LuAg₂ (I4/mmm), r2SCAN structure
functional: HSE06 + Boltzmann transport with a constant mean free path
remark: not checked against measurements
transverse orbital magnetoresistance Δρ/ρ (averaged over three axes, with field times mean free path at 100 T nm): 0.78 %
transverse orbital magnetoresistance Δρ/ρ (averaged over three axes, with field times mean free path at 1000 T nm): 20 %
longitudinal orbital magnetoresistance Δρ/ρ (averaged over three axes, with field times mean free path at 100 T nm): 0.27 %
longitudinal orbital magnetoresistance Δρ/ρ (averaged over three axes, with field times mean free path at 1000 T nm): 11 %

Ni3In2S2 (R-3m), r2SCAN structure
functional: r2SCAN + Boltzmann transport with a constant mean free path
remark: not checked against measurements
transverse orbital magnetoresistance Δρ/ρ (averaged over three axes, with field times mean free path at 100 T nm): 2.8 %
transverse orbital magnetoresistance Δρ/ρ (averaged over three axes, with field times mean free path at 1000 T nm): 60 %
longitudinal orbital magnetoresistance Δρ/ρ (averaged over three axes, with field times mean free path at 100 T nm): 2.5 %
longitudinal orbital magnetoresistance Δρ/ρ (averaged over three axes, with field times mean free path at 1000 T nm): 41 %

Ba₃Ir₄Ge₁₆ (I4/mmm), r2SCAN structure
functional: PBEsol + Boltzmann transport with a constant mean free path
remark: not checked against measurements
transverse orbital magnetoresistance Δρ/ρ (averaged over three axes, with field times mean free path at 100 T nm): 7.5 %
transverse orbital magnetoresistance Δρ/ρ (averaged over three axes, with field times mean free path at 1000 T nm): 160 %
longitudinal orbital magnetoresistance Δρ/ρ (averaged over three axes, with field times mean free path at 100 T nm): 3.1 %
longitudinal orbital magnetoresistance Δρ/ρ (averaged over three axes, with field times mean free path at 1000 T nm): 33 %

ThSi2-type BaGe₂ (I4₁/amd), r2SCAN structure
functional: HSE06 + Boltzmann transport with a constant mean free path
remark: not checked against measurements
transverse orbital magnetoresistance Δρ/ρ (averaged over three axes, with field times mean free path at 100 T nm): 3.6 %
transverse orbital magnetoresistance Δρ/ρ (averaged over three axes, with field times mean free path at 1000 T nm): 81 %
longitudinal orbital magnetoresistance Δρ/ρ (averaged over three axes, with field times mean free path at 100 T nm): 1.8 %
longitudinal orbital magnetoresistance Δρ/ρ (averaged over three axes, with field times mean free path at 1000 T nm): 26 %

CaPtGe (Pnma), r2SCAN structure, axes b < a < c
functional: HSE06 + Boltzmann transport with a constant mean free path
remark: not checked against measurements
transverse orbital magnetoresistance Δρ/ρ (averaged over three axes, with field times mean free path at 100 T nm): 2.1 %
transverse orbital magnetoresistance Δρ/ρ (averaged over three axes, with field times mean free path at 1000 T nm): 35 %
longitudinal orbital magnetoresistance Δρ/ρ (averaged over three axes, with field times mean free path at 100 T nm): 0.80 %
longitudinal orbital magnetoresistance Δρ/ρ (averaged over three axes, with field times mean free path at 1000 T nm): 16 %

antiperovskite Ni₃CdN, r2SCAN structure
functional: HSE06 + Boltzmann transport with a constant mean free path
remark: not checked against measurements
transverse orbital magnetoresistance Δρ/ρ (averaged over three axes, with field times mean free path at 100 T nm): 1.2 %
transverse orbital magnetoresistance Δρ/ρ (averaged over three axes, with field times mean free path at 1000 T nm): 23 %
longitudinal orbital magnetoresistance Δρ/ρ (averaged over three axes, with field times mean free path at 100 T nm): 0.63 %
longitudinal orbital magnetoresistance Δρ/ρ (averaged over three axes, with field times mean free path at 1000 T nm): 7.9 %

shandite-type Pd₃Tl₂S₂, r2SCAN structure
functional: r2SCAN + spin-orbit coupling + Boltzmann transport with a constant mean free path
remark: not checked against measurements
transverse orbital magnetoresistance Δρ/ρ (averaged over three axes, with field times mean free path at 100 T nm): 2.8 %
transverse orbital magnetoresistance Δρ/ρ (averaged over three axes, with field times mean free path at 1000 T nm): 95 %
longitudinal orbital magnetoresistance Δρ/ρ (averaged over three axes, with field times mean free path at 100 T nm): 1.8 %
longitudinal orbital magnetoresistance Δρ/ρ (averaged over three axes, with field times mean free path at 1000 T nm): 48 %

Ag₃O (P-31m), r2SCAN structure
functional: r2SCAN + Boltzmann transport with a constant mean free path
remark: not checked against measurements; it has a gap, or nearly one, in some functional, so may be no metal
transverse orbital magnetoresistance Δρ/ρ (averaged over three axes, with field times mean free path at 100 T nm): 1.2 %
transverse orbital magnetoresistance Δρ/ρ (averaged over three axes, with field times mean free path at 1000 T nm): 80 %
longitudinal orbital magnetoresistance Δρ/ρ (averaged over three axes, with field times mean free path at 100 T nm): 0.51 %
longitudinal orbital magnetoresistance Δρ/ρ (averaged over three axes, with field times mean free path at 1000 T nm): 20 %

Sc5Rh2In4 (Pbam), r2SCAN structure, axes c < a < b
functional: r2SCAN + Boltzmann transport with a constant mean free path
remark: not checked against measurements
transverse orbital magnetoresistance Δρ/ρ (averaged over three axes, with field times mean free path at 100 T nm): 2.6 %
transverse orbital magnetoresistance Δρ/ρ (averaged over three axes, with field times mean free path at 1000 T nm): 48 %
longitudinal orbital magnetoresistance Δρ/ρ (averaged over three axes, with field times mean free path at 100 T nm): 1.2 %
longitudinal orbital magnetoresistance Δρ/ρ (averaged over three axes, with field times mean free path at 1000 T nm): 17 %

A15 Nb3Al (Pm-3n), r2SCAN structure
functional: r2SCAN + Boltzmann transport with a constant mean free path
remark: not checked against measurements; the lattice has imaginary phonons at 295 K in one or more functionals
transverse orbital magnetoresistance Δρ/ρ (averaged over three axes, with field times mean free path at 100 T nm): 4.5 %
transverse orbital magnetoresistance Δρ/ρ (averaged over three axes, with field times mean free path at 1000 T nm): 84 %
longitudinal orbital magnetoresistance Δρ/ρ (averaged over three axes, with field times mean free path at 100 T nm): 1.8 %
longitudinal orbital magnetoresistance Δρ/ρ (averaged over three axes, with field times mean free path at 1000 T nm): 18 %

Heusler ScCu₂Ga, r2SCAN structure
functional: r2SCAN + Boltzmann transport with a constant mean free path
remark: not checked against measurements
transverse orbital magnetoresistance Δρ/ρ (averaged over three axes, with field times mean free path at 100 T nm): 0.75 %
transverse orbital magnetoresistance Δρ/ρ (averaged over three axes, with field times mean free path at 1000 T nm): 40 %
longitudinal orbital magnetoresistance Δρ/ρ (averaged over three axes, with field times mean free path at 100 T nm): 0.25 %
longitudinal orbital magnetoresistance Δρ/ρ (averaged over three axes, with field times mean free path at 1000 T nm): 5.1 %

Ni₅Sb₂ (C2/m), r2SCAN structure, axes b < c < a
functional: r2SCAN + Boltzmann transport with a constant mean free path
remark: not checked against measurements
transverse orbital magnetoresistance Δρ/ρ (averaged over three axes, with field times mean free path at 100 T nm): 3.8 %
transverse orbital magnetoresistance Δρ/ρ (averaged over three axes, with field times mean free path at 1000 T nm): 74 %
longitudinal orbital magnetoresistance Δρ/ρ (averaged over three axes, with field times mean free path at 100 T nm): 2.2 %
longitudinal orbital magnetoresistance Δρ/ρ (averaged over three axes, with field times mean free path at 1000 T nm): 32 %